## lead europium bromide PbEuBr4 (No. 166), 151Eu Mössbauer effect
r²SCAN+rVV10 results
Eu isomer shift δ (vs. EuF3): -13.4 mm/s
nuclear quadrupole coupling constant of europium: 6.03 mm/s
Eu-site Vzz: 4.80 ×10²¹ V/m²
η of the EFG at Eu: 0.00

## europium rhenium oxide Eu4Re6O19 (No. 197), 151Eu Mössbauer effect
r²SCAN results
Eu isomer shift δ (vs. EuF3): -6.7 mm/s

## europium nickel arsenide EuNiAs2 (No. 63), 151Eu Mössbauer effect
r²SCAN results
Eu isomer shift δ (vs. EuF3): -10.1 mm/s
nuclear quadrupole coupling constant of europium: 4.11 mm/s
Eu-site Vzz: 3.27 ×10²¹ V/m²
η of the EFG at Eu: 0.38

## NaEuP4O12 (No. 14), 151Eu Mössbauer effect
r²SCAN results
Eu isomer shift δ (vs. EuF3): 1.3 mm/s

## Eu(SH)Br (No. 186), 151Eu Mössbauer effect
r²SCAN+rVV10 results
Eu isomer shift δ (vs. EuF3): -12.9 mm/s
nuclear quadrupole coupling constant of europium: 12.59 mm/s
Eu-site Vzz: 10.0 ×10²¹ V/m²
η of the EFG at Eu: 0.00

## europium scandium molybdenum oxide Eu2ScMoO6 (No. 14), 151Eu Mössbauer effect
r²SCAN results
Eu isomer shift δ (vs. EuF3): -7.4 mm/s

## CaEu2AsCl3 (P4/mmm), 151Eu Mössbauer spectrum
r²SCAN+rVV10 results
Eu isomer shift δ (vs. EuF3): -11.6 mm/s
nuclear quadrupole coupling constant of europium: -25.41 mm/s
Eu-site Vzz: -20.2 ×10²¹ V/m²
η of the EFG at Eu: 0.16

## europium uranium oxide EuUO3 (No. 62), 151Eu Mössbauer effect
r²SCAN results
Eu isomer shift δ (vs. EuF3): -11.5 mm/s
nuclear quadrupole coupling constant of europium: -17.79 mm/s
Eu-site Vzz: -14.2 ×10²¹ V/m²
η of the EFG at Eu: 0.55